Calculated properties

crystal & case & theory & remark & desorption energy of the gaseous product [eV] \\
\hline
amorphous SiO2 with 4.1 F per nm² & etch step (*O)SiF3 + CF3(g) → *OCF3 + SiF3(g) (CF3• breaking the last Si-O back bond, from the O side; once the site has reacted with 1 HF), at a site where one Si atom starts bonded to F at 1.56, F at 1.56, F at 1.57, O at 1.60 Å, 1.45 nm² cell & ωB97M-V//r²SCAN+rVV10 with a CCSD(T) cluster correction & not checked against measurements; includes a rearrangement after desorption; one patch of a glass that a learned potential made; one site of one small amorphous model; the surface is metastable, as it has a lower form & -0.26 \\